r²SCAN ΔSCF run on amorphous phase of In-Ga-Zn-O with 1:4:1 cation stoichiometry, O atom (neighbours Ga at 1.86 Å (which has 4 O), Ga at 1.87 Å (4 O), In at 2.10 Å (4 O); 2.46 Å from the defect) at interstitial H (charge -1; as H on metal; nearest metals Ga at 1.8 Å, In at 1.9 Å, Ga at 2.8 Å, Ga at 3.0 Å and Zn at 3.2 Å) (remark: not checked against measurements; a learned potential made the glass; usually not the lowest form at this charge; without the cell's charged background, about 0.2 eV higher per unit of positive charge) finished: O 1s XPS binding energy shift vs. the mean over O atoms in the defect-free film = -0.47 eV
HSE06 on r²SCAN geometries run on reduced-density amorphous InGaZnO4 (ρ = 5.24 g cm⁻³), In atom (bonded to 5 O; 3.56 Å from the defect) at an O vacancy with one H 4.2 Å away (charge -1; as H on metal; the missing O was bonded to 2 In and 1 Zn; the metals nearest to the vacant site are In at 1.6 Å, In at 1.8 Å, Zn at 2.2 Å, Zn at 2.6 Å and In at 3.4 Å) (remark: such values missed their lab check, which had only other elements; a learned potential made the glass; metals trap two of the electrons, and in HSE06 such forms are almost never as stable as charge +1) finished: C_Q (e²qQ/h) of ¹¹⁵In = -420 MHz
LAK on r²SCAN geometries run on amorphous InZnO_x (In/Zn = 1/5), O atom (bonded to 4 Zn; 3.21 Å from the defect) at an O vacancy (charge 0; the missing O was bonded to 1 In and 3 Zn; nearest metals Zn at 1.7 Å, In at 1.8 Å, Zn at 2.1 Å, Zn at 2.2 Å and Zn at 3.2 Å) (remark: such values missed their lab check; a learned potential made the glass; includes a lasting rearrangement of the glass) finished: ¹⁷O quadrupolar coupling constant C_Q = 1.38 MHz
r²SCAN+rVV10 run on cation–anion codoped Pca2₁ Hf0.5Zr0.5O2 (Y on 12.5% of cation sites, F on 6.25% of anion sites), fully relaxed, single Hf14Zr14Y4O60F4 SQS finished: ECN(Y) = 6.9, average bond length of Y = 2.257 Å, ECN(Hf) = 6.7, average bond length of Hf = 2.132 Å, ECN(Zr) = 6.6, average bond length of Zr = 2.145 Å
TASK on r²SCAN+rVV10 geometries run on a shorted capacitor of polar (Pca21) ZrO2 (001) between Mo(110) electrodes, 8 cation planes thick, bcc Mo strained to fit the film, abrupt single-domain model, polarization counted from cubic fluorite, with 1/2 O removed and 1/2 F added for each outermost cation at its top interface, polarized away from the top interface (remark: not checked against measurements) finished: Φn(top interface) − Φn(stoichiometric top interface) = -0.05 eV
LAK on r²SCAN geometries run on amorphous GaZnO_x (Ga/Zn = 2/1), O atom (bonded to 2 Ga and 1 Zn; 2.90 Å from the defect) at interstitial H (charge -1; as H on metal; nearest metals Zn at 1.7 Å, Zn at 1.7 Å, Ga at 2.5 Å, Ga at 3.1 Å and Ga at 3.3 Å) (remark: such values missed their lab check; a learned potential made the glass; usually not the lowest form at this charge; includes a lasting rearrangement of the glass) finished: ¹⁷O quadrupolar coupling constant C_Q = 5.22 MHz
r²SCAN on HSE06 geometries run on m-hafnium dioxide, substitutional magnesium on the hafnium site adjacent to substitutional titanium on the hafnium site, charge -1, spin 1/2, about C1 symmetry, nucleus: Mg with 6 O at 2.09 to 2.28 Å, part of the defect, 2.16 Å from the atom with the most spin (remark: this charge is never the stable one) finished: ²⁵Mg quadrupolar coupling constant CQ = -5.78 MHz, spin density integrated over the atom's Voronoi cell = -0.004 electrons
a mean-field microkinetic model on r²SCAN+rVV10//rev-vdW-DF2 (worse than guessing on published processes) run on thermal ALD of IrAl on Al/Ir-terminated IrAl(110) from Ir(EtCp)(cod), then Al(CH3CH(CH2)CH3)3, doses: 10 Pa for 2 s then 100 Pa for 10 s, with 5 s purges, cod: 1,5-cyclooctadiene (remark: this model missed its lab check; the model has no sink for the precursor's carbon, so any that stays limits growth; no growth of IrAl, with solid C favoured; that may be false, as this functional puts deposition too far uphill) finished: net areal density of Al atoms added per cycle at 200 °C = 0.00 atoms/nm², net areal density of Ir atoms added per cycle at 200 °C = 0.0054 atoms/nm²
HSE06 run on α-aluminium oxide [R-3c], substitutional hafnium on the aluminum site adjacent to substitutional nitrogen on the oxygen site, charge -1, spin 1/2, about C1 symmetry, nucleus: O with 3 Al at 1.79 to 1.99 Å and 1 Hf at 2.08 Å, 2.08 Å from the atom with the most spin finished: ¹⁷O principal hyperfine coupling constant (smallest in magnitude) = 7.63 MHz, intermediate-magnitude principal value of the ¹⁷O hyperfine tensor = 8.83 MHz, ¹⁷O HFC principal value Aii (greatest in magnitude) = -9.02 MHz, core-polarization contribution to the ¹⁷O isotropic hyperfine coupling constant = 2.90 MHz
ωB97M-V//ωB97X-D3(BJ) run on gas-phase dissociation IrCp(NCMe)⁻ → Ir(NCMe)⁻ (rearranged) + Cp, NCMe: acetonitrile (remark: not checked against measurements; the ion may have a lower form; a ground state's spin is unsure) finished: dissociation energy at 0 K = 4.29 eV
PBEsol on r²SCAN geometries run on Ni2Al3 [P-3m1], beryllium diffusing by the vacancy mechanism, replacing nickel, with a nickel-site vacancy as its partner (remark: the same calculation in r2SCAN missed its lab check; the whole cell distorts, so it may depend on the cell's size; an upper bound) finished: activation energy of diffusion at a fixed vacancy concentration = 2.48 eV
r²SCAN on r²SCAN+rVV10 geometries run on free-standing (-111) slab of monoclinic (P21/c) HfO2 with 6 cation layers, each face with 2 H2O taken up, 2 La-for-Hf substitution plus 1 O vacancy per 44 Å² cell, dopants at the surface (remark: not checked against measurements; includes a lasting rearrangement of the host; sensitive to the arrangement of H) finished: dopant-induced shift in the vacuum-level step ΔE_vac (dopant side minus far side) = -0.30 eV
PBEsol run on (101)-oriented alpha-cristobalite SiO2 with 4.9 Q3 Si-OH surface sites per nm², band of the symmetric Ga-O stretch of OH bonded to Ga (mixed with the Ga-O stretch of O bonded to Ga and Si; one mode per cell) at the reacting site before the step Ga-O-H* + HfCl4 → Ga-O-HfCl3* + HCl (earlier: GaMe3 binds at O-H and loses Me as CH4, then H2O replaces the grafted group's Me with OH, releasing CH4 (twice)), A_cell = 1.6 nm² (remark: another conformer than in r2SCAN+rVV10) finished: mean internuclear distance r of the bonds taking part in the stretch = 1.817 Å
LC-ωPBE-D3(BJ)/SMD//B3LYP-D4 run on aqueous cleavage of the Si-O bond of SiF-O at a corner of the prism Si6O9, on the edge between its two triangles, whose other corners bear H (a cluster model of SiO2) by acid hydrolysis with H3O⁺, 3 extra explicit H2O, [etchant] = 1 M, associative pathway (remark: this method missed its lab check; probably too high, as the hydronium must stay beside the bond) finished: Gibbs free energy of the reactant complex relative to the separated reactants at 25 °C = 37.3 kJ mol⁻¹, ΔG of TS1 for Si-O bond formation at 25 °C with respect to the separate reactants = 75.6 kJ mol⁻¹, Gibbs free energy of the first intermediate (adduct) relative to the separated reactants at 25 °C = 69.4 kJ mol⁻¹, Gibbs free energy of TS2 (Si–O bond formation) relative to the separated reactants at 25 °C = 93.3 kJ mol⁻¹, relative free energy at 25 °C of the adduct formed as the second intermediate, with the sum of the isolated reactants set to zero = 86.4 kJ mol⁻¹, relative Gibbs energy of intermediate 3 (adduct, 25 °C, separated reactants = 0) = 96.8 kJ mol⁻¹
PBEsol on rescaled r²SCAN geometries run on Ru2Al3 [I4/mmm], free-standing 0.63 nm diameter [100] nanowire, 7 atoms per repeat, as Al4Ru3 (remark: its moments gain little, and may vanish with more k-points) finished: Fermi-level DOS per atom = 1.13 states/(eV atom)
r²SCAN+rVV10//rev-vdW-DF2 run on reaction Mo(C6H6)* → Mo(cyclo[CCHCHCHCHCH])* + H* on Mo/Si-terminated tetragonal MoSi2(110) (remark: this method puts whole depositions too far uphill) finished: reaction energy E_rxn, non-interacting separate adsorbates = 0.57 eV
ωB97M-V/SMD//B3LYP-D4 run on second transition state in the aqueous cleavage of the Si-O bond of Si(NH2)(OH)2-OSiH3 (a cluster model of silicon oxynitride) by HF2⁻ with NH4⁺, 3 further explicit waters, etchant at 1 mol/L, its parts already together, associative path; at this point: Si-F forms finished: Si(central)–O(leaving) Wiberg index = 0.63, IAO atomic charge at the Si centre = 1.88 e, intrinsic atomic orbital (IAO) charge of the departing oxygen = -1.03 e, Wiberg bond order (WBO) of the forming silicon–fluorine bond = 0.13
HSE06 on r²SCAN geometries run on amorphous phase of In-Ga-Zn-O with 2:1:3 cation stoichiometry, O atom (bonded to 1 In and 3 Zn; 3.66 Å from the defect) at an O vacancy (charge +2; the missing O was bonded to 3 In and 1 Zn; nearest metals In at 2.1 Å, In at 2.4 Å, In at 2.7 Å, Zn at 2.8 Å and Zn at 3.4 Å) (remark: such values missed their lab check; a learned potential made the glass; includes a lasting rearrangement of the glass; the sign means little, as η is near 1) finished: ¹⁷O quadrupolar coupling constant C_Q = 2.54 MHz
DLPNO-CCSD(T)/CBS//B3LYP-D4 plus ωB97M-V/SMD solvation run on Si-C oxidation in Si(OH)F2-CH2SiH3 (SiC or SiCO cluster model) by H2O2, aqueous, 3 additional explicit water molecules, 1 M etchant, stepwise oxidation (remark: this method missed its lab check) finished: Gibbs free energy of the reactant complex relative to the separated reactants at 25 °C = 26.8 kJ mol⁻¹, ΔG(INT) vs. separated reactants (adduct, 25 °C) = 73.2 kJ mol⁻¹, relative free energy of the second TS (reference: separated reactants), C–O bond forming as the Si–C and O–O bonds break, with transfer of H, 25 °C = 132.9 kJ mol⁻¹, free energy of the product complex with respect to the isolated reactants at 25 °C = -299.9 kJ mol⁻¹
PBEsol run on Pb adatom on Rh(110) finished: closest Rh separation at the energetically most favourable adsorption site = 2.82 Å, had at the global-minimum site (zero at the clean surface's outermost atom) = 1.59 Å, Bader charge at the preferred adsorption site = 0.40 e, absolute Hirshfeld spin moment of the adatom at its most stable site = 0.00 μ_B
DD-PBE0 on HSE06 geometries run on rutile titania [P4_2/mnm], substitutional nickel on the titanium site, charge -2, spin 1, about D2h symmetry, nucleus: Ni with 6 O at 2.04 to 2.05 Å, part of the defect and with the most spin (remark: transition-metal guests' couplings missed their lab check; much of the isotropic part may be the PAW potential's error; the orbital term is left out, and may be large) finished: A_iso(⁶¹Ni) = 66.2 MHz
LAK on r²SCAN geometries run on amorphous Ga-Zn oxide (Ga:Zn = 1:1), O atom (bonded to 2 Ga and 1 Zn; to 1 Ga and 2 Zn without the defect; 1.91 Å from the defect) at an O vacancy (charge +2; the missing O was bonded to 3 Ga; nearest metals Ga at 1.8 Å, Ga at 2.2 Å, Ga at 2.5 Å, Zn at 2.9 Å and Zn at 3.8 Å) (remark: such values missed their lab check; a learned potential made the glass; includes a lasting rearrangement of the glass) finished: ¹⁷O quadrupolar coupling constant C_Q = 4.26 MHz
transition-state theory with Eckart tunneling on ωB97M-V//ωB97X-D3(BJ) run on protonolysis reaction AlH(CH3)2 + HN(CH3)2 → Al(N(CH3)2)(CH3)2 + H2 in the gas phase (remark: this method missed its lab check on rates) finished: common logarithm of the limiting high-pressure reaction probability per collision at 100 °C = -5.5, common logarithm of the limiting high-pressure reaction probability per collision at 200 °C = -5.5, common logarithm of the limiting high-pressure reaction probability per collision at 300 °C = -5.5, common logarithm of the limiting high-pressure reaction probability per collision at 400 °C = -5.4
RPBE//rev-vdW-DF2 run on splitting of surface-bound SiH4 into adsorbed SiH3 and one hydrogen adatom on the silicon-terminated (112) face of tetragonal WSi2 precovered with 16.9 fluorine atoms per square nanometer, lateral cell area: 1.24 nm² (remark: the layer has a lower arrangement that the search missed; the surface itself rearranges; the layer rearranges into a higher form than its reference, and a lower one may exist; may include a further rebuilding of the surface) finished: apparent activation energy relative to the gas-phase reactant = 2.47 eV, transition-state destabilization relative to the clean surface, both energies referenced to the gas (positive = less stable) = 1.77 eV
B2GP-PLYP-D3(BJ)//ωB97X-D3(BJ) run on gas-phase dissociative ionization e⁻ + Ti(C5Me5)H3 → TiH3⁺ (rearranged) + C5Me5 + 2 e⁻ (remark: not checked against measurements) finished: thermodynamic threshold energy at 0 K = 11.27 eV
r2SCAN run on amorphous phase of In-Ga-Zn-O with 3:1:1 cation stoichiometry, O atom (bonded to 3 In; 2.83 Å from the defect) at an O vacancy with one H 2.7 Å away (charge -1; as H on metal; the missing O was bonded to 2 In and 1 Ga; the metals nearest to the vacant site are In at 1.5 Å, Ga at 1.7 Å, In at 2.9 Å, Zn at 3.2 Å and In at 3.3 Å) (remark: not checked against measurements; a learned potential made the glass; metals trap two of the electrons, and in HSE06 such forms are almost never as stable as charge +1; includes a lasting rearrangement of the glass; without the cell's charged background, about 0.2 eV higher per unit of positive charge; with the core hole its sign may differ) finished: O 1s binding energy shift in the initial-state approximation, relative to the O mean in the pristine film = -0.31 eV, initial-state oxygen 1s core-electron binding energy minus that of the same atom without the defect = -0.12 eV
ωB97M-V/SMD//B3LYP-D4 run on aqueous-phase scission of the niobium–oxygen bond in NbO(OH)2-ONbO(OH)2 (a molecular model for Nb2O5) by H2O2 (whose oxygen–oxygen bond stays intact), 3 additional explicit water molecules, 1 M etchant, pathway in which the metal first binds the incoming group (remark: this method missed its lab check; another path, with a much lower barrier, may be taken instead; rough, as its top isn't a saddle; the metal has fewer neighbors than in many solids, so may react far more easily than its film; the metal may hold too few waters; ωB97M-V's barriers on metals are below measured ones; forms with a further bridge, which can be much lower, were left out) finished: gas-phase ΔEel part of the activation Gibbs energy at 25 °C = 70.1 kJ mol⁻¹, solvation part of ΔG_act (continuum model, T = 25 °C) = -28.2 kJ mol⁻¹, ΔZPE‡ at 25 °C = -3.5 kJ mol⁻¹, thermal enthalpy contribution to the Gibbs free energy of activation at 25 °C = -0.1 kJ mol⁻¹, -TΔS term in the Gibbs free energy barrier at 25 °C = -1.9 kJ mol⁻¹
r²SCAN+rVV10//rev-vdW-DF2 run on HCO adsorbed on Ir(111) precovered with 1.9 (Cp) per nm², 1.61 nm² cell (remark: the same calculation in rev-vdW-DF2 missed its lab check on clean surfaces; the layer has a lower arrangement that the search missed) finished: E_form (ref. CH4(g), H2O(g), H2(g)) = 1.31 eV
TASK on r²SCAN geometries run on F-43m BP host with germanium incorporated at 1.56% of the phosphorus lattice positions (6.7×10²⁰ cm⁻³), non-SOC calculation, ordered array of neutral impurities, host at its undoped r2SCAN lattice constants (remark: not checked against measurements) finished: hole Fermi energy (Ev − EF) with the acceptors replaced by host atoms and their holes compensated by jellium = 0.260 eV
r²SCAN+rVV10 run on bare β-Si3N4(0001), reaction Ti(NMe2)4 → Ti(NMe2)3* + NMe2* (dissociative adsorption), lateral cell size 1.50 nm² (remark: other bonds change too) finished: zero-point correction to the reaction energy from the separated reactants to the product = 0.11 eV
r²SCAN on r²SCAN+rVV10 geometries run on fluorinated ZnO(10-10) surface of wurtzite, 11.9 F per nm², reacted SiCl4 (split into Cl3Si (on O) and Cl (on Zn)), coverage 0.75 × 10¹⁴ cm⁻² (remark: the surface is metastable, as it has a lower form; other products may be lower) finished: vacuum level (VL) shift due to the adsorbate, referenced to the adsorbate-free surface = -0.61 eV
r2SCAN run on Ce-doped polar orthorhombic ZrO2 (Pca2₁) with Ce on 12.5% of cation sites, (111) film, +2% biaxial strain, Zr28Ce4O64 SQS cell, homogeneous polarization switching via Pbcm with O crossing the cation planes (remark: the same calculation in r2SCAN+rVV10 missed its lab check; real films switch at far lower fields) finished: intrinsic Ec from the steepest slope of the path (forward) = 14.0 MV/cm, Ec (intrinsic, max. path slope, backward) = 14.1 MV/cm